At the r²SCAN+rVV10 level, SnCaK2Se4 (space group I-42m) shows a 3p-projected electron count per K site in the occupied bands of 6.0, an occupied K 3p band center relative to the valence band maximum of -13.03 eV, a 5s-projected electron count per Sn site in the occupied bands of 1.2, an occupied Sn 5s band center relative to the valence band maximum of -7.30 eV, a 5p-projected electron count per Sn site in the occupied bands of 2.1 and a 4p-projected electron count per Se site in the occupied bands of 4.9.